Simulation summary

Crystal, Space group, Method, Electron-phonon resistivity at 300 K [uOhm cm]
hexagonal NiRe₃, P6₃/mmc, r2SCAN, 9
D019 WIr3, P63/mmc, PBEsol, 16